First-principles data

Compound; Symmetry; Case; Functional; Remark; Result
TiAl6; C2/m; -; PBEsol; -; density of states within about 0.4 eV of the Fermi level 0.640 states/eV per atom
PtNi2CuAl4; P4mm; Ge substituting for Al (next to 6 Al and 8 Ni), 1 in 16; mBEEF; -; density of states within about 0.4 eV of the Fermi level 0.324 states/eV per atom
Cd2Zn3MgS4Se2; P1; -; LDA; doubtful: it includes the strain energy of another functional's geometry; energy of mixing from Mg2CdS2Se and Zn2CdS2Se in the Cmc21 structure 3.952 meV/atom
SrBeAsH; P3m1; -; HSE06; -; formation energy -0.8 eV/atom
PdSeO3; -; neutral Pd-on-Se antisite in a sheet, 40-atom cell; HSE06; doubtful; ionization energy 6.2 eV
Ca3SiO; Imma; Cd substituting for Ca (11-fold site), 4.17% Cd; r2SCAN+SOC; -; calculated gap between filled and empty levels 0.076 eV
NiIr3(100); I4/mmm; 9.4 Å thick film; PBEsol; -; surface energy 3.2 J/m2
Pb4SrS5; Immm; -; PET-OMat-S (machine-learned potential); -; volume 27 Å³/atom
ZnAgCu5O8; Immm; -; MACE-MPA-0 (machine-learned potential); -; "shear modulus (Hill average) 25.70 GPa; Young's modulus (Hill average) 71.99 GPa; highest zone-centre vibration of the computed cell 550.0 cm⁻¹; Poisson's ratio (Hill average) 0.401; longitudinal speed of sound in a polycrystal 5.488 km/s; transverse speed of sound in a polycrystal 2.234 km/s"
GaZr4C2; Cmcm; neutral antisite Zr on the Ga sublattice (Zr(Ga)), 42-site supercell; r2SCAN-L; -; density of states within about 0.4 eV of the Fermi level 0.500 states/eV per atom
NiFr2H4; I4/mmm; -; r2SCAN; -; mean electron effective mass 0.51 m_e
Al4P2AsSb(11-20); P3m1; 8.0 Å thick film; PBEsol+D3(BJ); doubtful: it includes the strain energy of another functional's geometry; surface energy 0.9 J/m2